Compound, Space group, System, Functional, Remark, Result
NaLiPo, "P4/nmm, No. 129", "substitutional antimony impurity at the polonium site (Sb_Po), 1/8 substitution", r²SCAN, doubtful, total magnetic moment per cell 0.333 Bohr magnetons; largest local magnetic moment (spin contribution) 0.119 Bohr magnetons
Na5PuO6, C2/m, "neutral Na vacancy (site 2 of 3), 36-atom cell", r²SCAN, -, total magnetic moment per cell 4 Bohr magnetons; largest local magnetic moment (spin contribution) 1.186 Bohr magnetons
CuCd2GaS4, "Cm, No. 8", "substitutional tin impurity at the gallium site (Sn_Ga), 1/4 substitution", r²SCAN, doubtful, total magnetic moment per cell 0.341 Bohr magnetons; largest local magnetic moment (spin contribution) 0.059 Bohr magnetons
B20 PtAl, "P213, No. 198", "substitutional molybdenum impurity at the aluminum site (Mo_Al), 1/16 substitution", GGA-PBEsol, doubtful, total magnetic moment per cell 0.316 Bohr magnetons
Cs2AgCl7, "C2/m, No. 12", "neutral vacant chlorine site (Va_Cl) (2-fold site), 30 atoms/cell", GGA-PBEsol, -, total magnetic moment per cell 1 Bohr magnetons; largest local magnetic moment (spin contribution) 0.238 Bohr magnetons
Sn3GeSi6, "Cm, No. 8", "substitutional phosphorus impurity at the silicon site (P_Si) (site 3 of 6), 1/18 substitution", LDA, doubtful, total magnetic moment per cell 0.133 Bohr magnetons; largest local magnetic moment (spin contribution) 0.030 Bohr magnetons
BaAl2S2Se2, Cccm, "P substituting for S, 1 in 8", PBEsol+D3, -, total magnetic moment per cell 1 Bohr magnetons; largest local magnetic moment (spin contribution) 0.627 Bohr magnetons
Ti2OF5, Imm2, "Nb substituting for Ti, 1 in 8", HSE06, -, total magnetic moment per cell 5 Bohr magnetons
Ag3NbSe2Te2, "Cmm2, No. 35", "substitutional cadmium impurity at the silver site (Cd_Ag) (site 2 of 2), 1/12 substitution", GGA-PBEsol, -, total magnetic moment per cell 1 Bohr magnetons; largest local magnetic moment (spin contribution) 0.283 Bohr magnetons
Ga5Al2P3Sb4, "Cm, No. 8", "substitutional germanium impurity at the gallium site (Ge_Ga) (site 3 of 5), 1/15 substitution", HSEsol, doubtful, total magnetic moment per cell 0.500 Bohr magnetons; largest local magnetic moment (spin contribution) 0.022 Bohr magnetons
Hf3Mn8Al, "P3m1, No. 156", "neutral vacant hafnium site (Va_Hf) (next to 4 Hf and 12 Mn), 36 atoms/cell", GGA-PBEsol, doubtful, total magnetic moment per cell 0.754 Bohr magnetons; largest local magnetic moment (spin contribution) 0.421 Bohr magnetons
K2YSbS4, "P2/m, No. 10", "neutral yttrium-on-potassium antisite (Y_K) (site 1 of 2), 32 atoms/cell", optPBE-vdW, "doubtful: the moment doesn't fit the electron count, so bands are partly filled on this k-mesh", total magnetic moment per cell 0.664 Bohr magnetons; largest local magnetic moment (spin contribution) 0.164 Bohr magnetons